Calculated properties

According to DFT (r2SCAN), Er2Mn3Si5 [P4/mnc] has a shortest Mn–Si bond length of 2.37 Å and a shortest Er–Si bond length of 2.76 Å. At the DFT (r2SCAN) level, Pd2AsSe3 [C2/m, no. 12] shows an EFG Vzz (As) of -19.3 ×10²¹ V/m², an electric field gradient asymmetry η at the arsenic nucleus of 0.07, a modulus of the arsenic nuclear quadrupole coupling e²Qq/h of 145 MHz and a maximum arsenic nuclear quadrupole resonance (NQR) frequency of 72.8 MHz. According to hybrid DFT (HSE06), Cs2AsOF5 [I4mm] has a calculated minimum direct energy gap of 5.48 eV and a calculated Eg^SOC of 5.42 eV. At the DFT (r2SCAN) level, Y2Ir3Al9 [C2/c, no. 15] shows a density of states at the Fermi level with spin-orbit coupling of 0.30 per eV per atom and a cohesive energy with SOC of 5.20 eV atom⁻¹. At the r2SCAN + SOC level, Fe2Pt8Ag [C2/m, no. 12] shows a MAE per unit volume of 1.66 MJ/m³, a magnetic anisotropy energy (MAE) of 0.86 meV per magnetic atom, a magnetic anisotropy field HK of 6.4 T, a magnetic hardness parameter of 2.22, a theoretical maximum energy product of 84 kJ/m³ and a spin magnetisation of 0.65 T. According to r2SCAN+rVV10, AuInSb2 [P2/m, no. 10] has an unscreened Drude plasma energy of 6.08 eV, a minimum principal-axis bare plasma energy ħω_p,min of 4.59 eV, a lowest plasmon excitation energy of 13.54 eV, a localized surface plasmon resonance quality factor −ε1/ε2 at 633 nm of 0.74, a fraction of incident sunlight absorbed by an opaque specimen of 23 % and a daylight transmission at 10 nm thickness of 14 %. At the DFT (r2SCAN) level, ScPd2Al4 [Pnma, no. 62] shows an EFG Vzz (Sc) of 2.11 ×10²¹ V/m², an electric field gradient asymmetry η at the scandium nucleus of 0.34, a modulus of the scandium nuclear quadrupole coupling e²Qq/h of 11.2 MHz and a maximum scandium nuclear quadrupole resonance (NQR) frequency of 2.37 MHz. According to r2SCAN+rVV10, C4H4CdCl2N6 [C2/c, no. 15] has a single-crystal elastic constant C46 of 2.6 GPa.